compound, case, functional, remark, result
reaction of SiHCl2NH2 with NH3 to form SiCl2(NH2)2 and H2 in the gas phase, -, r2SCAN-D4//ωB97X-D3(BJ), the same calculation in ωB97M-V missed its lab check on activation energies, "activation enthalpy at 298 K (from separated reactants, singlet path) 109.8 kJ/mol"
gas-phase protolysis Ru(acac)3 + HCl → Ru(acac)2Cl + Hacac, "Hacac: acetylacetone (enol), acac: acetylacetonate", r2SCAN-D4//ωB97X-D3(BJ), the same calculation in ωB97M-V missed its lab check on activation energies; the saddle lies below the separated products, "activation enthalpy at 298 K (from separated reactants, doublet path) 68.5 kJ/mol"
gas-phase abstraction Ti(CH3CH(CH3)O)4 + H → Ti(CH3CH(CH3)O)3(CH3C(CH3)O) + H2, -, PBE0-D3(BJ)//ωB97X-D3(BJ), the same calculation in ωB97M-V missed its lab check on activation energies, "activation enthalpy at 298 K (from separated reactants, doublet path) -6.4 kJ/mol"
gas-phase ligand-exchange reaction RuH3(O)F + SiH4 → RuH4(O) + SiH3F, -, ωB97M-V//ωB97X-D3(BJ), "not checked against measurements; a species has a lower, rearranged form", "activation enthalpy at 298 K (from separated reactants, singlet path) 17.0 kJ/mol"
the gas-phase protolysis ScCp2Cl + HCOOH → Sc(HCOO)Cp2 + HCl, -, PBE0-D3(BJ)//ωB97X-D3(BJ), the same calculation in ωB97M-V missed its lab check on activation energies; the saddle lies below the separated products, "activation enthalpy at 298 K (from separated reactants, singlet path) -26.3 kJ/mol"
abstraction Ta(CH3)3Cl2(g) + OH(g) → Ta(CH2)(CH3)2Cl2(g) + H2O(g), -, CCSD(T)//ωB97X-D3(BJ), "the same calculation in ωB97M-V missed its lab check on activation energies; its basis overbinds saddles with such heavy atoms, so the barrier is probably too low", "activation enthalpy at 298 K (from separated reactants, doublet path) -41.7 kJ/mol"
gas-phase silylation reaction Co(acac)2 + SiHCl3 ⟶ Co(SiCl3)(acac) + H(acac), "Hacac: acetylacetone (enol), acac: acetylacetonate", r2SCAN-D4//ωB97X-D3(BJ), not checked against measurements; the saddle lies below the separated products, "activation enthalpy at 298 K (from separated reactants, quartet path) 107.0 kJ/mol"
protolytic cleavage of a ligand from InF3 by CH3C(O)OH yielding In(CH3C(O)O)F2 and HF in the gas phase, -, ωB97M-V//ωB97X-D3(BJ), this method missed its lab check on activation energies; the saddle lies below the separated products, "activation enthalpy at 298 K (from separated reactants, singlet path) -98.2 kJ/mol"
gas-phase ligand-exchange reaction RhH(CO)4 + Ga(CH3)3 → Rh(CH3)(CO)4 + GaH(CH3)2, -, r2SCAN-D4//ωB97X-D3(BJ), not checked against measurements; a far lower saddle may exist, "activation enthalpy at 298 K (from separated reactants, singlet path) 169.8 kJ/mol"
reaction of IrF6 with CH3SH to form Ir(CH3S)F5 and HF in the gas phase, -, PW6B95-D3(BJ)//ωB97X-D3(BJ), the same calculation in ωB97M-V missed its lab check on activation energies; strong spin-orbit coupling is left out, "activation enthalpy at 298 K (from separated reactants, doublet path) 43.4 kJ/mol"
abstraction SiH3N(CH3)2(g) + CF3(g) → SiH3N(CH2)(CH3)(g) + CHF3(g), -, ωB97M-V//ωB97X-D3(BJ), this method missed its lab check on activation energies, "activation enthalpy at 298 K (from separated reactants, doublet path) 13.5 kJ/mol"
reaction of MoO2Cl2 with CH3CH2OH to form MoO2(CH3CH2O)Cl and HCl in the gas phase, -, ωB97M-V//ωB97X-D3(BJ), this method missed its lab check on activation energies, "activation enthalpy at 298 K (from separated reactants, singlet path) 21.4 kJ/mol"
gas-phase oxidative addition Pt(acac)2 + CH3CH2I → Pt(C2H5)(acac)2I, acac: acetylacetonate, r2SCAN-D4//ωB97X-D3(BJ), the same calculation in ωB97M-V missed its lab check on activation energies; backside and radical paths weren't searched, "activation enthalpy at 298 K (from separated reactants, singlet path) 160.3 kJ/mol"
reaction of PtClF(CO)2 with HF to form PtF2(CO)2 and HCl in the gas phase, -, ωB97M-V//ωB97X-D3(BJ), this method missed its lab check on activation energies, "activation enthalpy at 298 K (from separated reactants, singlet path) 80.1 kJ/mol"
abstraction (PhEt)Ru(C4H6) + NH2 → Ru(cyclo[C(CHCH3)CHCHCHCHCH])(CH2CHCHCH2) + NH3 in the gas phase, PhEt: ethylbenzene, r2SCAN-D4//ωB97X-D3(BJ), the same calculation in ωB97M-V missed its lab check on activation energies, "activation enthalpy at 298 K (from separated reactants, doublet path) -4.2 kJ/mol"
gas-phase ligand-exchange reaction WO2Cl2 + SiH(CH3)3 → WH(O)2Cl + SiCl(CH3)3, -, r2SCAN-D4//ωB97X-D3(BJ), not checked against measurements, "activation enthalpy at 298 K (from separated reactants, singlet path) 72.0 kJ/mol"
reaction of RhF6 with CH3OH to form Rh(CH3O)F5 and HF in the gas phase, -, ωB97M-V//ωB97X-D3(BJ), "this method missed its lab check on activation energies; spin-contaminated; part of the path wasn't followed, so the barrier may be higher", "activation enthalpy at 298 K (from separated reactants, doublet path) 5.9 kJ/mol"
silylation channel of the gas-phase MoO2I2 + SiH2Cl2 reaction leading to MoO2(SiHCl2)I + HI, -, ωB97M-V//ωB97X-D3(BJ), not checked against measurements, "activation enthalpy at 298 K (from separated reactants, singlet path) 159.1 kJ/mol"
protolytic cleavage of a ligand from Co(CH2CHCH2)(CO)3 by CH3CH(CH3)OH yielding Co(CH3CH(CH3)O)(CO)3 and CH3CHCH2 in the gas phase, -, ωB97M-V//ωB97X-D3(BJ), this method missed its lab check on activation energies, "activation enthalpy at 298 K (from separated reactants, singlet path) 98.8 kJ/mol"
gas-phase oxidative addition Cu(hfac) + CH3CH2I → Cu(C2H5)(hfac)I, hfac: hexafluoroacetylacetonate, PW6B95-D3(BJ)//ωB97X-D3(BJ), the same calculation in ωB97M-V missed its lab check on activation energies; backside and radical paths weren't searched, "activation enthalpy at 298 K (from separated reactants, singlet path) -44.2 kJ/mol"
homogeneous gas reaction MoOCl4 + HCOOH → Mo(HCOO)(OH)Cl4 (addition route), -, PW6B95-D3(BJ)//ωB97X-D3(BJ), not checked against measurements, "activation enthalpy at 298 K (from separated reactants, singlet path) 91.7 kJ/mol"
the gas-phase protolysis Rh(EtCp)(cod) + N2H4 → Rh(NH2NH)(cod) + EtCpH, "EtCpH: 1-ethylcyclopentadiene, cod: 1,5-cyclooctadiene", PBE0-D3(BJ)//ωB97X-D3(BJ), the same calculation in ωB97M-V missed its lab check on activation energies; the saddle lies below the separated products, "activation enthalpy at 298 K (from separated reactants, singlet path) 114.4 kJ/mol"
the gas-phase protolysis Ta(CH3)3ClF + HF → Ta(CH3)3F2 + HCl, -, r2SCAN-D4//ωB97X-D3(BJ), the same calculation in ωB97M-V missed its lab check on activation energies, "activation enthalpy at 298 K (from separated reactants, singlet path) 3.8 kJ/mol"
gas-phase abstraction Si(CH3)3(N(CH3)2) + CF3 → Si(CH3)3(N(CH2)(CH3)) + CHF3, -, PBE0-D3(BJ)//ωB97X-D3(BJ), the same calculation in ωB97M-V missed its lab check on activation energies, "activation enthalpy at 298 K (from separated reactants, doublet path) -4.2 kJ/mol"